Simulation summary

With r2SCAN+rVV10, we obtain for CaAu2Al (P63/mmc) a density of 9.40 g/cm³, an energy above competing phases of 7 meV/atom, a cohesive energy of 4.08 eV/atom and a states at Fermi level of 0.34 per eV per atom.

Calculations on NiGa (P6/mmm) with r2SCAN meta-GGA yield an energy above competing phases of -2 meV/atom and a states at Fermi level of 0.36 per eV per atom.

Calculations on NdIrPt2Be2 (No. 65) with r2SCAN+rVV10 yield a density of 13.78 g/cm³, an energy above competing phases of -24 meV/atom and a states at Fermi level of 0.33 per eV per atom.

Calculations on Te2O3F2 (P-1) with r2SCAN+D4 yield a volume of 14.4 Å³/atom.